Simulation summary

We ran MS-PBEl on the (110) surface of Ag4Sn (I4/m) (13.8 Å film) and found that its near-Fermi-level density of states (DOS, window half-width ≈ 0.2 eV) is 0.309 states/eV per atom.